First-principles data

We ran DFT-HSE06 on an In dangling bond (backed by two As and one O) with added OH near the interface of HfO2 on In-terminated InAs(001) (0.2 Å into the InAs from interface 1, the upper cation-terminated (001) face of InAs against HfO2) (remark: one site in one model; shallow levels aren't counted; a lower structure may be missing; the passivant also bonds to other atoms; a nearby site is lower; a lower state of another sort isn't counted) and found that its charge state with the lowest formation energy at every Fermi level in the InAs gap is 0.00 e.